Task: estimate the revPBE result for the (11-20) surface of CuPt-ordered In2PAs [R3m] (6.3 Å film).
Answer: theoretical smallest direct gap 0.901 eV

Task: estimate the PW91 result for Hf2PtNiSn2 [R3m].
Answer: theoretical smallest direct gap 1.140 eV

Q: What does PBEsol+D3(BJ) give for the (10-10) face of 4H-SiC (10.7 Å slab, dangling bonds saturated with H)?
A: The theoretical smallest direct gap is 2.533 eV.
When bulk SiC (3C, F-43m) is measured, the smallest direct gap is 6.0 eV (298 K).

Task: estimate the hybrid DFT (HSE06) result for the (10-10) surface of wurtzite CdSe [P63mc] (15.2 Å film).
Answer: theoretical smallest direct gap 1.916 eV
Experimentally, CdSe (P63mc) has a band gap of 1.75 eV (n-type).

Task: estimate the HSE06@PBE result for AlTaO4 [C2/c].
Answer: theoretical smallest direct gap 5.330 eV

Q: What does hybrid DFT (HSE06) give for the (11-20) surface of In3As2Sb [P3m1] (8.8 Å film)?
A: The theoretical smallest direct gap is 1.397 eV.

Task: estimate the DFT (PBE) result for trigonal ordered In0.5Al0.5N [No. 156].
Answer: theoretical smallest direct gap 0.890 eV
Experiment gives In0.5Al0.5N (alloy, wurtzite, P63mc) an optical gap of 2.56 eV (film, sputtered on sapphire, degenerate n-type 10^20-10^21 cm-3, Burstein-Moss shifted).

Q: What does DFT (PBE) give for the (100) face of monoclinic ordered Si0.5Ge0.5 [No. 12] (11.9 Å slab, dangling bonds saturated with H)?
A: The theoretical smallest direct gap is 0.918 eV.